We ran r²SCAN on a tetragonal Mn2RaP2(001) slab in #139 (without spin polarization) and found that its ionisation energy is 1.1 eV.
When a NaCl-type cadmium sulphide(100) slab is calculated with r²SCAN, the ionisation energy is 5.5 eV. Measurements on CdS (P63mc) find an ionisation energy of 7.21 eV.
When an orthorhombic AlS2H(010) slab in #36 is calculated with r2SCAN+rVV10, the ionisation energy is 5.7 eV.
We ran r2SCAN+rVV10 on the (11-20) surface of ZnAlAsTe in R3m and found that its ionisation energy is 5.4 eV.